Computed values

compound & space group & system & method & remark & result & experimental value \\
\hline
SiO2 & - & (0001)-oriented film, thickness t ≈ 7 Å & LAK & - & calculated lowest direct bandgap 4.261 eV & - \\
HfSnS4 & C2/m & 2D form, number of layers: 1 & DFT-PBEsol & - & ionization potential (IP) 6.4 eV & - \\
Ge2SiC & R3m & Al substituting for Si, 1 in 7 & DFT-PBE & doubtful: it includes the strain energy of another functional's geometry & substitution energy 0.5 eV & - \\
GaAl5P3Sb3 & P1 & neutral Al vacancy (VAl) (site 3 of 5), vs. pure elements, 24 atoms/cell & r2SCAN+rVV10 & doubtful: it includes the strain energy of another functional's geometry & E_form 2.0 eV & - \\
MoO2(001) surface & Fd-3m & t_film = 4.1 Å & BLYP & - & surface formation energy 0.2 J m-2 & - \\
tetragonal ZrO2(100) surface & - & t_film = 7.2 Å & PBE0@PBE & - & EA 1.4 eV & ZrO2 (phase not stated): electron affinity = 2.5 eV \\
ordered In0.5Al0.5N(11-20) surface & P3m1 & t_film = 5.0 Å & PET-MAD-S 1.6 (machine-learned potential) & - & surface formation energy 1.7 J m-2 & - \\
Ga3Al3PAs5 & P3m1 & Sn atom occupying an As lattice site (SnAs) (site 5 of 5), dopant: Sn, 20% & WC & - & calculated occupied-unoccupied gap 0.000 eV & - \\
Mo4SSe7 & Cm & neutral Mo vacancy (site 3 of 4), 24-atom cell, from the pure elements & PBE+D3(BJ) & - & E_form 5.3 eV & - \\
Ti3Co3Ge2Si & P-6 & As substituting for Ge (next to 3 Co and 6 Ti), 16.7% As & LAK & - & density of states within about 0.4 eV of the Fermi energy 0.686 states/eV per atom & - \\
Cs6O2ICl & P-6m2 & - & DFT-PBE & - & mass per unit volume 3.965 g/cm^3; mean NN distance 3.089 Å; unit cell dimension a 8.107 Å; lattice constant c 7.296 Å; mean bond length at the I site for 12-fold coordination 4.239 Å; mean bond length at the Cl site for 12-fold coordination 4.237 Å & - \\
ordered InP0.25As0.75 & Amm2 & - & PW91 & - & calculated band-gap energy 0.0 eV & - \\
Re3Se4Cl & P-1 & - & DFT (LDA) & - & calculated lowest direct bandgap 1.150 eV & - \\
Zn3AlGaO6 & R3m & neutral interstitial Zn (Zn_i), vs. pure elements, 33 atoms/cell & DFT-PBEsol & doubtful: it includes the strain energy of another functional's geometry & E_form 3.0 eV & - \\
TiNiSi4 & R-3m & - & SevenNet-l3i5 (machine-learned potential) & - & atomic volume 15 Å³ per atom & - \\
InTe & R3m & 2D form, 2-layer stack & PBE+D3(BJ) & - & ionization potential (IP) 5.0 eV & - \\